First-principles data

Compound	Symmetry	Case	Theory	Remark	Result
CsPbBi	Cmc2₁	NM calculation	r2SCAN	-	formation energy -0.39 eV/atom
InTe₂	Pnma	-	r2SCAN+rVV10	-	formation energy -0.24 eV/atom
Pt₄Si	P4̄2₁c	-	r2SCAN	-	formation energy -0.36 eV/atom
Cu5InO4	P21/c	-	r2SCAN+rVV10	-	formation energy -0.80 eV/atom
MnAl₂Si	P4₂/mnm	-	r2SCAN	-	volume 15.1 Å³/atom
thorium nitride iodide (ThNI)	P4/nmm	-	G₀W₀@r2SCAN	-	computed excess of the least direct gap over the band gap by G0W0, before the exciton 0.15 eV
Cs₂SrCdI₆	P2₁/c	(012)-oriented surface	r2SCAN+rVV10	perhaps lowered by a distortion	surface energy 0.26 J/m2
ZrNb₂O₅	P1̄	-	r2SCAN	-	formation energy -2.90 eV/atom
Nb4Mn2Ge	Cmmm	-	r2SCAN	-	bulk modulus 154 GPa
AlB3C3	P21/c	-	HSE06	-	computed band gap 2.09 eV
AgPtAuO₂	C2/m	-	r2SCAN	-	volume 13.6 Å³/atom
HfVFeC	P4mm	-	r2SCAN	the magnetic order is undecided	largest atomic moment 2.70 μB; magnetisation 0.15 T; size of the spin polarisation at Fermi level 6 %